Calculated properties

CdIn7 [Fm-3m, #225] / r2SCAN / volume: 26 Å³ per atom
YZrN2 [R-3m, #166] / r2SCAN / root-mean-square Fermi velocity: 8.89 10⁵ m/s / plasma frequency along a: 5.93 eV / plasma frequency along b: 5.93 eV / plasma frequency along c: 6.35 eV
sulvanite-type Cu3NbTe4 / an optimally tuned hybrid (PBE-based, with a spin-orbit correction) / calculated excess of the least direct gap over the band gap, by the optimally tuned hybrid: 0.57 eV
Ho3Tm2S6 [C2/m, #12] / r2SCAN, with independent particles / film's extinction coefficient k at 365 nm: 0.30 / film's refractive index n at 365 nm: 2.28
BaLa2O2 [P-3m1, #164], (0001) slab / r2SCAN / surface energy: 0.4 J/m²
Sr2AuTaO6 [P21/m], start: r²SCAN, carriers: holes / G0W0@r2SCAN / hole mass by G0W0, in the lightest direction: 2.99 mₑ / hole mass by G0W0, in the heaviest direction: 11.3 mₑ / assured density-of-states mass of the holes by G0W0: 5.26 mₑ / complexity factor of the holes by G0W0: 1.6 / assured complexity factor of the holes by G0W0: 1.6
SrRh2O4 [Pnma, #62] / HSE06 / lattice thermal conductivity along a at 300 K by the Boltzmann equation in HSE06: 14.84 W/(m K) / lattice thermal conductivity along b at 300 K by the Boltzmann equation in HSE06: 50.18 W/(m K) / lattice thermal conductivity along c at 300 K by the Boltzmann equation in HSE06: 14.10 W/(m K) / free path beyond which half of the heat is carried at 300 K by the Boltzmann equation in HSE06: 58.4 nm / mean lattice thermal conductivity with one isotope of each element at 300 K by the Boltzmann equation in HSE06: 26.63 W/(m K) / share of the heat-carrying phonons' scattering that is by four-phonon collisions at 300 K by the Boltzmann equation in HSE06: 3.7 %
Mg2Cd3TeS4 [I-4m2, #119] / Boltzmann equation in r2SCAN / share of the lattice thermal conductivity that is tunnelling between modes at 300 K by the Boltzmann equation in r2SCAN: 2.20 % / ratio of the best direction's lattice thermal conductivity to the worst's at 300 K by the Boltzmann equation in r2SCAN: 2.55 / lattice thermal conductivity in its worst direction at 300 K by the Boltzmann equation in r2SCAN: 2.24 W/(m K) / mean width of the phonons, as a share of their frequency, at 300 K by the Boltzmann equation in r2SCAN: 1.76 % / mean lattice thermal conductivity at 300 K by the Boltzmann equation in r2SCAN: 4.54 W/(m K)
Sc3GeN2 [C2/m, #12] / r2SCAN / formation energy: -1.5 eV per atom
Ti5Al2C3 MAX phase / PBEsol / phonon-limited resistivity at 300 K: 15 μΩ cm
Lu2MgS4 [Fd-3m] / r2SCAN / depth of absorption at 30.4 nm by TDDFT: 25.4 nm / depth of absorption at 58.4 nm by TDDFT: 23.5 nm / reflectance at 30.4 nm by TDDFT: 0.42 % / reflectance at 58.4 nm by TDDFT: 6.6 %
orthorhombic lanthanum gallate [Pnma, #62] / HSE06 / formation energy: -2.8 eV per atom